Calculated properties

DD-PBE0 on HSE06 geometries gives the carbon–hafnium complex (C_N–Hf_Al) in aluminum nitride (charge -1, spin 1/2, about Cs symmetry, nucleus: Al with 4 N at 1.90 to 1.94 Å, 2.95 Å from the atom with the most spin, mean of 2 alike) a ²⁷Al CQ of -1.77 MHz and a net unpaired spin inside the atomic Voronoi polyhedron of 0.150 electrons.
PBEsol on HSE06 geometries predicts that the fluorine–hafnium complex (F_O–Hf_Al) in sapphire (alumina) (charge -1, spin 1/2, about C1 symmetry, nucleus: Al with 5 O at 1.89 to 2.05 Å, 3.05 Å from the atom with the most spin) has a ²⁷Al CQ of -8.55 MHz and a net unpaired spin inside the atomic Voronoi polyhedron of 0.007 electrons.